First-principles data

crystal; symmetry; system; functional; remark; result
ZrSi2; Cmcm; off-center W on Si's site, the 4c Si site whose nearest neighbor is Si at 2.39 Å; r²SCAN + defect scattering theory; not checked against measurements; "isotropic average of the dilute-limit defect resistivity per at.% 36.8 μΩ cm per at.%; dilute-limit defect resistivity per at.% for current along a 25.9 μΩ cm per at.%; specific residual resistivity along the b axis (dilute limit) 61.5 μΩ cm per at.%; c-axis residual resistivity per atomic percent in the dilute limit 22.9 μΩ cm per at.%"
TiN(001)/m-ZrO2(010)/TiN(001) stack; -; "N atom (bonded to 6 Ti at 2.09 to 2.15 Å; 4.2 Å into the electrode from the electrode's outer plane) in a stack"; PBEsol ΔSCF on r²SCAN geometries; "atoms' shifts narrowly missed their lab check; one small model of the interface; the stack has a lower, rebuilt form; the stack's own moments are left out"; "Fermi-level-referenced N 1s binding energy (calibrated with one measured line) 397.24 eV; N 1s CLS vs. mean BE inside the electrode -0.02 eV; N 1s BE shift due to initial-state effects, relative to the average BE inside the electrode -0.02 eV; total minus initial-state N 1s core-level shift, both referenced to the mean line inside the electrode 0.00 eV"
Ru(0001), with a quarter layer of O in hcp hollows (2×2); -; "surface Ru atom (bonded to O and 9 Ru, and to I of the adsorbate; 1.1 Å below the adsorbate-free surface's top heavy atom; one of 3 alike) beside intact adsorbed TiI4, coverage 0.99 per nm²"; r²SCAN ΔSCF on r²SCAN+rVV10 geometries; "its lab check passed, but had no case like this; partly dissociated, with a bond stretched by over 18%; at best metastable, as a reacted form is lower; a bond of the surface opens"; "Ru 3d5/2 XPS peak position on a Fermi-referenced binding-energy scale calibrated with one measured line 280.12 eV; Ru 3d5/2 core-level shift with respect to the substrate line 0.13 eV; initial-state term of ΔE_B(Ru 3d5/2) relative to the substrate line 0.19 eV; core-hole screening contribution to the Ru 3d5/2 BE shift relative to the substrate signal -0.06 eV"
polar Pca2₁ phase of Hf0.5Zr0.5O2 with 6.25 cat.% B and compensating vacancies on 1.56% of O sites; -; σ = 0, Hf15Zr15B2O63 SQS (one configuration), lowest path found for P reversal of 32 f.u., no constraint on the path; DFT-PBEsol; not checked against measurements; energy barrier for polarization reversal 66.8 meV per formula unit
gaseous NiF(OH); -; name: fluoro(hydroxo)nickel; B2GP-PLYP-D3(BJ)//ωB97X-D3(BJ); not checked against measurements; ionization energy (adiabatic) 11.33 eV
CHC(ads) → C2(ads) + H(ads) on Si-terminated IrSi(011) (axes b < a < c); -; -; RPBE//rev-vdW-DF2; -; E_a from the adsorbed reactant 1.89 eV
gaseous WO(NH2NH)F3; -; -; ωB97X-D3(BJ); -; permanent dipole moment 6.48 D
O in a subsurface interstitial site of stepped Ir(211); -; adsorbate density 9.6 O nm⁻² (7/cell), lowest-energy position of the weakest-bound atom for depths from 2.15 to 4.3 Å, remaining adsorbates on the surface; rev-vdW-DF2; -; "O height above the topmost atoms of the clean surface -2.95 Å; d_min(O–Ir) 1.96 Å; r(O···O) to the closest other O in the layer 4.31 Å; Bader effective charge of O -0.84 e"
wet-etch step in which aqueous OH⁻ breaks the Ge-Si bond of the SiGe cluster model Ge(SiH3)F2-SiH3; -; with 3 extra explicit water molecules and 1 M etchant, via an associative route; ωB97M-V/C-PCM//B3LYP-D4; "this method missed its lab check; no saddle was found, so a constrained structure stands in for it"; activation free energy from the separated reactants to the first transition state (Ge–O bond formation) at 25 °C 26.0 kJ/mol
lone N adatom on Ti-terminated TiN(111) with nothing else adsorbed; -; -; RPBE; "the same calculation in r2SCAN+rVV10 missed its lab check on barriers; the program warned about an electronic state; the slab's magnetism may be an artefact"; lowest-barrier direction's hop activation energy 0.722 eV
the gas-phase dissociative ionization e⁻ + RuEt(CO)2 → Ru(CO)2 + C2H5⁺ + 2 e⁻; -; -; r²SCAN-D4//ωB97X-D3(BJ); not checked against measurements; thermochemical onset at 0 K 10.74 eV
monoclinic HfO2(001) with a bridging hydroxyl coverage of 7.6 OH/nm²; -; reaction O-H* + ZrCp(NMe2)3 → O-Zr(C5H5)(NMe2)2* + HNMe2 (first ligand exchange), surface supercell of 1.06 nm²; r²SCAN+rVV10; "this method missed its lab check on barriers; a lower path may exist; crowded by its periodic images; includes a rearrangement after desorption"; overall reaction barrier, maximum energy rise from any state to a subsequent state, including product desorption 0.22 eV
clean α-Al2O3(0001); -; "surface Al atom (bonded to 6 O; 0.7 Å below the adsorbate-free surface's top heavy atom) beside the adsorbed product of the step Hf(NEtMe)4 → Hf(NEtMe)3* + NEtMe*, at a coverage of 0.73/nm²"; r²SCAN on r²SCAN+rVV10 geometries; the product may have lower forms; "initial-state Bader charge of Al (no core hole) 2.48 e; QTAIM charge of Al in the presence of the core hole, including the hole's charge 2.91 e"
gaseous CuCp(NMe3); -; name: (cyclopentadienyl)(trimethylamine)copper; B2GP-PLYP-D3(BJ)//ωB97X-D3(BJ); "not checked against measurements; the ion is at best metastable; a dipole-bound anion wouldn't show in this basis"; AEA to a weakly bound anionic complex of fragments -0.70 eV
bare Co(0001); -; ordered monolayer of the phosphonic acid C6H7O3P (R-PO(OH)2 → RPO3* + H2, R = phenyl); r²SCAN+rVV10 on rev-vdW-DF2 geometries; this kind of calculation missed its lab check; grafting density giving the lowest per-molecule energy (of 3.17, 3.81 and 4.76) 4.76 molecules/nm²
gas-phase reaction Al(Me-amd)(CH3)2 → Al(CH3NC(CH2)NCH3)(CH3) + CH4; -; Me-amd: N,N'-dimethylacetamidinate; ωB97M-V//PBE0-D3(BJ); not checked against measurements; ΔH_r(T = 298 K) 134.9 kJ/mol